ScAlF6 in R-3, rhombohedral was studied in r2SCAN meta-GGA, where its G-modulus equals 39 GPa and its modulus of elasticity equals 75 GPa.